Q: What does PBEsol+SOC give for the (100) surface of CaCoMnGe2 [I-4m2] (3.9 Å film)?
A: The work function is 3.73 eV.

Q: What does r²SCAN+SOC give for the (110) surface of CrNb3 [Fm-3m] (slab thickness = 4.5 Å)?
A: The work function is 4.36 eV.

Q: What does rev-vdW-DF2 give for the (100) surface of Ru2LaGeN [Cmcm] (slab thickness = 3.9 Å)?
A: The work function is 3.95 eV.

Task: estimate the r²SCAN+SOC result for the (101) surface of ZnAg2La3 [P4/mmm] (slab thickness = 10.6 Å).
Answer: work function 2.96 eV

Task: estimate the HSE12 result for the (001) surface of MoTi2Ge6 [C222] (slab thickness = 6.7 Å).
Answer: work function 4.13 eV

Task: estimate the HSEsol result for the (001) surface of PdSc [Cmcm] (slab thickness = 8.9 Å).
Answer: work function 3.87 eV

Task: estimate the r²SCAN+SOC result for the (100) surface of Au4Sn2Bi3 [C2/m] (11.8 Å film).
Answer: work function 4.24 eV

Task: estimate the DFT-PBEsol result for the (100) surface of CuAg [P4/nmm] (slab thickness = 4.3 Å).
Answer: work function 4.33 eV

Q: What does r²SCAN+SOC give for the (100) surface of RuZr4 [I4/m] (slab thickness = 11.7 Å)?
A: The work function is 3.58 eV.

Task: estimate the DFT-PBEsol result for the (100) surface of GaPd2MgSr [I-4m2] (slab thickness = 4.2 Å).
Answer: work function 3.23 eV

Task: estimate the DFT-r2SCAN result for the (110) surface of Ca4ZnAl [P4/mmm] (10.4 Å film).
Answer: work function 2.96 eV

Q: What does DFT (LDA) give for a slab model of the (001) surface of Sn4Ir4In2Ca (thickness t ≈ 14 Å (ordered-cell indices))?
A: The work function is 4.86 eV.

Q: What does DFT-r2SCAN give for the (110) surface of Ca3Mg4 [I4/mmm] (7.9 Å film)?
A: The work function is 3.18 eV.

Q: What does BLYP give for the (001) surface of CuAuPd3 [C2/c] (slab thickness = 6.7 Å)?
A: The work function is 4.88 eV.

Task: estimate the DFT-PBEsol result for the (110) surface of CuCo4Sc5 [P4/mmm] (slab thickness = 6.5 Å).
Answer: work function 3.90 eV

Q: What does optB88-vdW give for the (110) surface of Hf3ZrPd2 [P4mm] (9.3 Å film)?
A: The work function is 3.51 eV.

Task: estimate the DFT-r2SCAN result for a slab model of the (10-10) surface of ordered TaW4.5Mo0.5 (film thickness ~8 Å, {211}-oriented with respect to the parent cubic axes, Co in place of the outermost W) (remark: doubtful).
Answer: work function 4.22 eV

Q: What does DFT-PBEsol give for the (001) surface of WV2O6 [P42/mnm] (17.2 Å film) (remark: doubtful: the cells may differ in a second way, such as a distortion that only some of them made, so their differences needn't come from the stated change)?
A: The work function is 3.95 eV.

Q: What does BEEF-vdW give for the (11-20) surface of ThCd2 [P6/mmm] (7.5 Å film)?
A: The work function is 4.10 eV.

Task: estimate the DFT-PBEsol result for the (11-20) surface of CuIr4RuW2 [P3m1] (slab thickness = 4.1 Å).
Answer: work function 4.83 eV

Q: What does DFT-r2SCAN give for the (101) surface of TcRb2Cl2Br4 [I4/mmm] (slab thickness = 17.5 Å)?
A: The work function is 5.34 eV.

Q: What does DFT (LDA) give for the (11-20) surface of BaAgSi [P63/mmc] (4.4 Å film)?
A: The work function is 2.68 eV.

Q: What does DFT-PBEsol give for the (100) surface of RhTi7 [Immm] (slab thickness = 6.1 Å)?
A: The work function is 3.53 eV.

Q: What does DFT-PBEsol give for the (110) surface of W5V4Nb [P4/mmm] (slab thickness = 6.5 Å)?
A: The work function is 4.85 eV.